HSE predicts that N on Ge's site with added H near the interface of pseudomorphic Si0.5Ge0.5 on Si(001) (3.1 Å into the Si0.5Ge0.5 from interface 1) (remark: one site in one model; this method missed its lab check) has an isotropic 73Ge hyperfine splitting constant of the atom bearing the most spin density, in the -1 charge state of -233.8 MHz.